Calculations on Cs₂F₇KSn₂ (C2/m) with r2SCAN+SOC yield a valence-band spin splitting of 0.00 meV, a valence-band spin-splitting strength αv of 0.00 eV Å, a spin splitting of the conduction band of 0.00 meV and a linear spin-splitting coefficient of the conduction band of 0.00 eV Å.
Calculations on AgRbSSe₂Zr (P2₁/m) with r2SCAN+SOC yield a valence-band spin splitting of 0.00 meV, a valence-band spin-splitting strength αv of 0.00 eV Å, a spin splitting of the conduction band of 0.00 meV and a linear spin-splitting coefficient of the conduction band of 0.00 eV Å.
With r2SCAN+SOC, we obtain for InNbO₄ (Cmcm) a valence-band spin splitting of 0.00 meV, a valence-band spin-splitting strength αv of 0.00 eV Å, a spin splitting of the conduction band of 0.00 meV and a linear spin-splitting coefficient of the conduction band of 0.00 eV Å.
With r2SCAN+SOC, we obtain for F₁₀RbY₃ (P6₃mc) a valence-band spin splitting of 0.00 meV and a spin splitting of the conduction band of 0.00 meV.
With r2SCAN+SOC, we obtain for CdIn2Br4 (Pbam) a valence-band spin splitting of 0.00 meV, a valence-band spin-splitting strength αv of 0.00 eV Å, a spin splitting of the conduction band of 0.00 meV and a linear spin-splitting coefficient of the conduction band of 0.00 eV Å.
With r2SCAN+SOC, we obtain for K2CuBr2Cl (Cmcm) a valence-band spin splitting of 0.00 meV, a valence-band spin-splitting strength αv of 0.00 eV Å, a spin splitting of the conduction band of 0.00 meV and a linear spin-splitting coefficient of the conduction band of 0.00 eV Å.
With r2SCAN+SOC, we obtain for C₅H₆O₃ (P2₁/c) a valence-band spin splitting of 0.00 meV, a valence-band spin-splitting strength αv of 0.00 eV Å, a spin splitting of the conduction band of 0.00 meV and a linear spin-splitting coefficient of the conduction band of 0.00 eV Å.
Calculations on C₁₃H₁₂O₂ (P1̄) with r2SCAN+SOC yield a valence-band spin splitting of 0.00 meV, a valence-band spin-splitting strength αv of 0.00 eV Å, a spin splitting of the conduction band of 0.00 meV and a linear spin-splitting coefficient of the conduction band of 0.00 eV Å.
With r2SCAN+SOC, we obtain for C₁₅H₂₃AlSi (P1̄) a valence-band spin splitting of 0.00 meV, a valence-band spin-splitting strength αv of 0.00 eV Å, a spin splitting of the conduction band of 0.00 meV and a linear spin-splitting coefficient of the conduction band of 0.00 eV Å.
With r2SCAN+SOC, we obtain for Pb2HgO2Br2 (C2/m) a valence-band spin splitting of 0.00 meV, a valence-band spin-splitting strength αv of 0.00 eV Å, a spin splitting of the conduction band of 0.00 meV and a linear spin-splitting coefficient of the conduction band of 0.00 eV Å.
Calculations on La3SiN3Se2 (R-3) with r2SCAN+SOC yield a valence-band spin splitting of 0.00 meV, a valence-band spin-splitting strength αv of 0.00 eV Å, a spin splitting of the conduction band of 0.00 meV and a linear spin-splitting coefficient of the conduction band of 0.00 eV Å.
Calculations on As₃KRb (Fmmm) with r2SCAN+SOC yield a valence-band spin splitting of 0.00 meV, a valence-band spin-splitting strength αv of 0.00 eV Å, a spin splitting of the conduction band of 0.00 meV and a linear spin-splitting coefficient of the conduction band of 0.00 eV Å.
With r2SCAN+SOC, we obtain for Al₂BaN₄O₄Si₃ (Cmc2₁) a valence-band spin splitting of 0.00 meV and a spin splitting of the conduction band of 0.00 meV.
Calculations on CsF₇Tl₂ (Cmmm) with r2SCAN+SOC yield a valence-band spin splitting of 0.00 meV, a valence-band spin-splitting strength αv of 0.00 eV Å, a spin splitting of the conduction band of 0.00 meV and a linear spin-splitting coefficient of the conduction band of 0.00 eV Å.
With r2SCAN+SOC, we obtain for Pb₃AlF₉·H₂O (P1̄) a valence-band spin splitting of 0.00 meV, a valence-band spin-splitting strength αv of 0.00 eV Å, a spin splitting of the conduction band of 0.00 meV and a linear spin-splitting coefficient of the conduction band of 0.00 eV Å.
With r2SCAN+SOC, we obtain for Cs2SbBr5 (I4mm) a valence-band spin splitting of 0.00 meV, a spin splitting of the conduction band of 7 meV and a linear spin-splitting coefficient of the conduction band of 0.15 eV Å.
Calculations on CuLaMgS₃ (P2₁/m) with r2SCAN+SOC yield a valence-band spin splitting of 0.00 meV, a valence-band spin-splitting strength αv of 0.00 eV Å, a spin splitting of the conduction band of 0.00 meV and a linear spin-splitting coefficient of the conduction band of 0.00 eV Å.
With r2SCAN+SOC, we obtain for O₂Ti (Pnma) a valence-band spin splitting of 0.00 meV, a valence-band spin-splitting strength αv of 0.00 eV Å, a spin splitting of the conduction band of 0.00 meV and a linear spin-splitting coefficient of the conduction band of 0.00 eV Å.
With r2SCAN+SOC, we obtain for CdO₇P₂Rb₂ (P2₁/c) a valence-band spin splitting of 0.00 meV, a valence-band spin-splitting strength αv of 0.00 eV Å, a spin splitting of the conduction band of 0.00 meV and a linear spin-splitting coefficient of the conduction band of 0.00 eV Å.
Calculations on AgIn₂PSe₂ (I4̄m2) with r2SCAN+SOC yield a valence-band spin splitting of 0.00 meV, a spin splitting of the conduction band of 0.00 meV and a linear spin-splitting coefficient of the conduction band of 0.14 eV Å.
With r2SCAN+SOC, we obtain for AcKS₂ (R3̄m) a valence-band spin splitting of 0.00 meV, a valence-band spin-splitting strength αv of 0.00 eV Å, a spin splitting of the conduction band of 0.00 meV and a linear spin-splitting coefficient of the conduction band of 0.00 eV Å.
With r2SCAN+SOC, we obtain for KPI4 (C2) a valence-band spin splitting of 26 meV, a valence-band spin-splitting strength αv of 0.14 eV Å, a spin splitting of the conduction band of 6 meV and a linear spin-splitting coefficient of the conduction band of 0.16 eV Å.
With r2SCAN+SOC, we obtain for CeRb₂SrTe₄ (P2/m) a valence-band spin splitting of 0.00 meV, a valence-band spin-splitting strength αv of 0.00 eV Å, a spin splitting of the conduction band of 0.00 meV and a linear spin-splitting coefficient of the conduction band of 0.00 eV Å.
With r2SCAN+SOC, we obtain for CaGa₂O₆Te (C2/c) a valence-band spin splitting of 0.00 meV, a valence-band spin-splitting strength αv of 0.00 eV Å, a spin splitting of the conduction band of 0.00 meV and a linear spin-splitting coefficient of the conduction band of 0.00 eV Å.
With r2SCAN+SOC, we obtain for BaZrO3 (R-3c) a valence-band spin splitting of 0.00 meV, a valence-band spin-splitting strength αv of 0.00 eV Å, a spin-orbit split-off energy of the conduction band of 0.083 eV, a spin splitting of the conduction band of 0.00 meV and a linear spin-splitting coefficient of the conduction band of 0.00 eV Å.
With r2SCAN+SOC, we obtain for AgBr₆CsSe (P312) a valence-band spin splitting of 66 meV and a spin splitting of the conduction band of 150 meV.
With r2SCAN+SOC, we obtain for AgNbO₆W (P3̄1c) a valence-band spin splitting of 0.00 meV, a valence-band spin-splitting strength αv of 0.00 eV Å, a spin splitting of the conduction band of 0.00 meV and a linear spin-splitting coefficient of the conduction band of 0.00 eV Å.
Calculations on CaHg(SO4)2 (P-3m1) with r2SCAN+SOC yield a valence-band spin splitting of 0.00 meV, a valence-band spin-splitting strength αv of 0.00 eV Å, a spin splitting of the conduction band of 0.00 meV and a linear spin-splitting coefficient of the conduction band of 0.00 eV Å.
Calculations on O₂₄P₆Ti₃W (R3) with r2SCAN+SOC yield a valence-band spin splitting of 5 meV, a spin-orbit split-off energy of the conduction band of 0.41 eV and a spin splitting of the conduction band of 13 meV.
With r2SCAN+SOC, we obtain for AgBr₆CsPt (P312) a valence-band spin splitting of 12 meV and a spin splitting of the conduction band of 9 meV.
With r2SCAN+SOC, we obtain for O₂Se (P4₁2₁2) a valence-band spin splitting of 0.00 meV and a spin splitting of the conduction band of 78 meV.
With r2SCAN+SOC, we obtain for GeS (P2₁/m) a valence-band spin splitting of 0.00 meV, a valence-band spin-splitting strength αv of 0.00 eV Å, a spin splitting of the conduction band of 0.00 meV and a linear spin-splitting coefficient of the conduction band of 0.00 eV Å.